SrThBr6 [R-3], -2% isotropic strain within the (0001) plane | r2SCAN | volume per atom 37.2 Å³ per atom
InAl2Sb3 [I-4m2] | MACE-MPA-0 (machine-learned potential) | volume per atom 31.8 Å³ per atom